amorphous InGaZnO4 quenched at 270 K/ps, O atom (neighbours Ga at 1.82 Å (which has 4 O), In at 2.10 Å (5 O), In at 2.45 Å (6 O)), defect-free, quenched sample 4, rearranged to a lower form, 1 eV broadening, energy scale calibrated to ZnO's measured peak
functional: r²SCAN with a full core hole
remark: such values missed their lab check; a learned potential made the glass
rising-edge energy at 0.25 Mb in the O K-edge absorption spectrum: 531.23 eV
O K-edge XAS centroid (528–548 eV): 538.32 eV
O K-edge XANES peak energy (peak 1 of 4): 533.4 eV
O K-edge XAS peak position (peak 2 of 4): 536.7 eV
energy of the 3rd of 4 peaks in the O K-edge XAS spectrum: 538.4 eV
photon energy of the 4th of 4 absorption maxima at the oxygen K edge: 547.3 eV